Calculated properties

## F7 V2 (C2/c)
r2SCAN+U results
Neel temperature: 20 K
mean field temperature: 35 K
Curie Weiss temperature: 10 K
magnon bandwidth: 23 meV
fastest magnon speed: 2.8 km/s
slowest magnon speed: 1.2 km/s

## Al2 Mn1 O8 W1 (Cmmm)
r2SCAN+U results
mean spins with what they induce (Mn): 3 μB

## IrNb3S6 (P6322)
r²SCAN results
energy of formation: -1.12 eV/atom

## Ni1 Sn6 Sr2 (Amm2)
r²SCAN results
unscreened plasma energy of free electrons: 4.32 eV
least unscreened plasma energy over polarisations: 1.57 eV
lowest plasmon: 12.62 eV
plasmonic quality −ε1/ε2 at 633 nm: 0.08
sunlight absorbed by an opaque piece: 40 %
daylight through a 10 nm film: 28 %

## Ag1 Mg1 Te2 (Amm2)
r2SCAN+rVV10 results
permittivity at 633 nm (ε1): 0.84
permittivity at 633 nm (ε2): 2.6

## Gd2Zn2SbAsO2 (P4mm)
r²SCAN results
electrons per atom (filled shells, Gd 5d): 1.4
band centre from the valence band top (filled shells, Gd 5d): -4.79 eV
electrons per atom (filled shells, Gd 4f): 7.1
band centre from the valence band top (filled shells, Gd 4f): -5.42 eV
electrons per atom (filled shells, Zn 3d): 10
band centre from the valence band top (filled shells, Zn 3d): -7.86 eV

## Mg2 Pd3 Zr1 (P4/mmm)
r²SCAN results
quadrupole coupling size (Zr): 19.9 MHz
highest NQR line (Zr): 5.98 MHz

## Ba3Ag2Bi4 (C2/m)
r2SCAN+rVV10 results
electrons per atom (filled shells, Bi 6p): 4.2
band centre from the Fermi level (filled shells, Bi 6p): -2.18 eV

## Cu3 Mg2 Zn1 (R-3m)
r²SCAN results
colour CIELAB (L*): 89
colour CIELAB (a*): -2
colour CIELAB (b*): 12
colour CIELAB (C*): 12

## KTlNbCl6 (P-31c)
r2SCAN+rVV10 results
electron mass (in the ab plane): 5.7 m_e
electron mass (along c): 8.2 m_e

## Al2 S1 Se2 (I41md)
r2SCAN+rVV10 results
volume: 26.8 Å³/atom

## Os3 Sn7 (Im-3m)
r²SCAN results
mean Bader basin volume (Os): 21.8 Å³
mean Bader basin volume (Sn): 20.6 Å³

## Cu1 Ni2 Zn5 (I4/mmm)
r²SCAN results
permittivity at 633 nm (ε1): -0.52
permittivity at 633 nm (ε2): 8.2

## La1 Sc2 Zr1 (Pmmm)
r²SCAN results
wavelength (dip in reflectance): 450 nm
reflectance (dip in reflectance): 55 %

## NH4AlF4 (ammonium tetrafluoroaluminate) (P42/mbc)
r2SCAN+rVV10 shifted to the HSE06 gap results
refractive index at long wavelengths: 1.42
electronic permittivity: 2.01
refractive index at 589 nm: 1.42
birefringence at long wavelengths: 0.011
birefringence at 589 nm: 0.012
Abbe number: 130
experimental value: NH4AlF4 (phase not stated): refractive index 1.4 (at 589 nm)

## O4 W1 Zr1 (I41/amd)
r2SCAN+U results
mean field temperature: 61 K
Curie Weiss temperature: 60 K

## TlBH4 (thallium(I) borohydride) (Imm2)
r2SCAN shifted to the HSE06 gap results
refractive index at long wavelengths: 1.92
electronic permittivity: 3.68
refractive index at 589 nm: 1.97
birefringence at long wavelengths: 0.038
birefringence at 589 nm: 0.044
Abbe number: 23

## Ni2Pt6Sn (C2/m), 119Sn Mössbauer spectrum
r²SCAN results
isomer shift against CaSnO3 or SnO2 (Sn): 1.15 mm/s
quadrupole splitting (Sn): 0.64 mm/s
field gradient Vzz (Sn): -7.69 ×10²¹ V/m²
field gradient's asymmetry (Sn): 0.11

## B3 Cl6 N3 (R3)
r2SCAN+rVV10 results
mean Bader basin volume (B): 2.3 Å³
mean Bader basin volume (N): 14.5 Å³
mean Bader basin volume (Cl): 27.9 Å³

## Cl8 Co2 Rb1 Sb1 (R-3)
r2SCAN+U+rVV10 results
quadrupole coupling size (Co): 8.81 MHz
highest NQR line (Co): 1.89 MHz
field gradient Vzz (Sb): -0.51 ×10²¹ V/m²
field gradient's asymmetry (Sb): 0.00
quadrupole coupling size (Sb): 6.66 MHz
highest NQR line (Sb): 2.00 MHz

## Al1 Pd2 Y2 (C2/c)
r²SCAN results
states at the Fermi level per eV per atom of its element (Y 4d): 0.75
states at the Fermi level per eV per atom of its element (Pd 4d): 0.18
states at the Fermi level per eV per atom of its element (Al 3p): 0.70

## CrSe2 (chromium diselenide) (R3m)
r2SCAN+rVV10 results
net moment: 0.00 μB/atom

## Eu5Ru2O12 (C2/m)
r²SCAN results
electrons per atom (filled shells, Eu 5d): 1.1
band centre from the valence band top (filled shells, Eu 5d): -3.03 eV
electrons per atom (filled shells, Eu 4f): 6.2
band centre from the valence band top (filled shells, Eu 4f): -1.11 eV
electrons per atom (filled shells, Ru 4d): 5.7
band centre from the valence band top (filled shells, Ru 4d): -3.95 eV

## CaAu4Bi (F-43m)
r²SCAN results
nearest neighbours (Au–Au): 2.82 Å
nearest neighbours (Au–Bi): 3.31 Å
nearest neighbours (Ca–Au): 3.31 Å

## Au7 Ba2 Zn1 (P-4m2)
r²SCAN results
states at the Fermi level: 0.32 per eV per atom

## Ir2 La1 Mg4 (P42/mnm)
r²SCAN results
interband ε2 (3 eV): 13
interband ε2 (5 eV): 5.6

## Bi2 Cs3 P3 S12 (P21/c)
r2SCAN+rVV10 results
electron mass (along b): 0.50 m_e

## Sc3Ni4Sn2Si2 (Immm)
r²SCAN results
plasma frequency: 2.62 eV
rms Fermi velocity: 3.07 ×10⁵ m/s
resistivity times mean free path: 24.2 ×10⁻¹⁶ Ω m²
lowest plasma frequency: 2.21 eV
highest plasma frequency: 3.25 eV
resistivity times mean free path along best axis: 17.0 ×10⁻¹⁶ Ω m²

## Mg4 Sc5 Zn2 (Pbam)
r²SCAN results
nearest neighbours (Sc–Zn): 2.79 Å
nearest neighbours (Mg–Zn): 2.83 Å
nearest neighbours (Sc–Mg): 3.09 Å

## Np1 O4 Sc1 (Cmmm)
r2SCAN+U results
computed band gap: 1.69 eV

## Ir1 La6 O12 (R-3)
r²SCAN results
shear modulus: 52.2 GPa
Young's modulus: 138 GPa
Poisson ratio: 0.32
density: 6.64 g/cm³
hydrostatic bulk modulus: 130 GPa
universal anisotropy index: 0.05

## Tl2MgMnF6 (Fm-3m)
r2SCAN+U results
volume: 14.4 Å³/atom